With r²SCAN, we obtain for Sc₂AsTe in R3m a lattice constant a of 3.931 Å, a lattice constant c of 20.62 Å, a density of 5.278 g/cm³ and a mean distance to the nearest neighbour of 2.769 Å.